{"formula": "tetragonal Na5GdMo4O16", "sg": "I41/a", "xc": "DFT (r2SCAN)", "average volume of sodium atoms by Bader partitioning [Å3]": 8.9, "average volume of gadolinium atoms by Bader partitioning [Å3]": 13.9, "average volume of molybdenum atoms by Bader partitioning [Å3]": 10.3, "average volume of oxygen atoms by Bader partitioning [Å3]": 16.8}
{"formula": "La3CdAlS7", "sg": "P63", "xc": "DFT (r2SCAN)", "effective mass of electrons in the (001) plane [m₀]": 1.0, "electron effective mass me* along the c direction [m₀]": 2.4}
{"formula": "tetragonal ScZr2Nb", "sg": "P4/mmm", "xc": "DFT (r2SCAN)", "minimum Zr–Nb interatomic distance [Å]": 2.94, "minimum Sc–Zr interatomic distance [Å]": 3.21}
{"formula": "orthorhombic CuAsSe2", "sg": "Pnma", "xc": "r²SCAN+rVV10", "mean atomic volume [Å³/atom]": 21.7}